Calculated properties

| compound | symmetry | method | result |
|---|---|---|---|
| Ba3Au4 | Immm | DFT (r2SCAN) | mean Bader charge (Ba) 1.29 e; mean Bader charge (Au) -0.97 e |
| NbRbB2O6 | Pmn21, No. 31 | DFT (r2SCAN) | hole mass (along c) 2.0 m_e; hole mass (along b) 2.1 m_e; hole mass (along a) 3.2 m_e |
| SrZn3Sb3 | P63/m | r2SCAN+rVV10 | interband ε2 (0.5 eV) 19; interband ε2 (0.75 eV) 11; interband ε2 (1 eV) 8.1; interband ε2 (1.25 eV) 9.6; interband ε2 (1.5 eV) 7.2; interband ε2 (2 eV) 3.2 |
| Hf3NbO (hafnium niobium oxide) | Pm-3m, No. 221 | DFT (r2SCAN) | energy of formation -1.08 eV per atom |
| AgIrTe2 (silver iridium telluride) | R-3m, No. 166 | hybrid DFT (HSE06) | calculated least direct gap 1.67 eV; calculated band gap with spin-orbit coupling 0.33 eV; calculated least direct gap with spin-orbit coupling 1.47 eV |
| HgCuSI | Pna21, No. 33 | r2SCAN+rVV10 | mean electron mass 0.25 electron masses |
| FrGdCdSe3 (francium gadolinium cadmium selenide) | Cmcm, No. 63 | r2SCAN+rVV10 shifted to the HSE06 gap | refractive index at 589 nm (along a) 2.52; refractive index at 589 nm (along b) 2.39; refractive index at 589 nm (along c) 2.55 |
| Mg-In compound Mg18In11 | Cm, No. 8 | DFT (r2SCAN) | plasma frequency 3.73 eV; rms Fermi velocity 5.80 ×10⁵ m/s; resistivity times mean free path 23.0 ×10⁻¹⁶ Ω m²; lowest plasma frequency 3.70 eV; highest plasma frequency 3.79 eV; resistivity times mean free path along best axis 22.4 ×10⁻¹⁶ Ω m² |